According to DFT (LDA), Co₃Ge₂ in P6̄m2 has a calculated electronic band gap of 0.00 eV.

According to GFN1-xTB (tight binding), ordered Ge₀.₃Si₀.₇ in Cm (uniaxially strained by -2.4% along [010]) (remark: doubtful: the gap is so narrow that the bands may be crossed or inverted) has a calculated electronic band gap of 0.12 eV. When Ge0.3Si0.7 (alloy, amorphous) is measured, the optical gap is 1.5 eV (film, hydrogenated (a-SiGe:H), Tauc plot).

According to DFT-PBE, Al₈Co₄NiPt₂Ti in Imm2 (+1% (001) biaxial strain) has a calculated electronic band gap of 0.00 eV.

At the DFT-HSE06 level, In3BP2As2 in Pmm2 shows a calculated electronic band gap of 0.60 eV.